DFT results

VSi2 (P6222), interstitial Br, most stable site, Br takes a site of Si and pushes that atom out, Br next to 5 V and 9 Si, host Si displaced off the lattice sites, Br taken from Br2 gas by r2SCAN+rVV10 on rescaled r2SCAN geometries (remark: not checked against measurements; the lowest interstitial has a host atom off its site, which may take a high barrier to reach; in the undisturbed crystal it would dissolve less, bind to vacancies much more strongly and perhaps move faster) → dissolution energy neglecting zero-point vibrations 7.87 eV, ZPE-corrected solution energy (ZPE from r2SCAN) 7.90 eV